{"formula": "clean (110) surface of tungsten in comparison with amorphous SiO₂ bearing 4.1 OH per square nanometer", "case": "initial uptake of triisobutylaluminium with no inhibitor, precursor pressure of 10 Pa", "xc": "transition-state theory on r2SCAN+rVV10 (no better than guessing on published processes)", "remark": "this method missed its lab check on sticking probabilities; first steps on ideal surfaces, not a film's selectivity; one patch of a glass that a learned potential made; the slab has a lower form; this approach missed its lab check on selectivity; uptake on W(110) may be too high", "log10 of the ratio of the uptake rate on W(110) to that on SiO₂ at 150 °C": 0.0, "log10 of the ratio of the uptake rate on W(110) to that on SiO₂ at 250 °C": 0.0, "log10 of the ratio of the uptake rate on W(110) to that on SiO₂ at 350 °C": 0.0}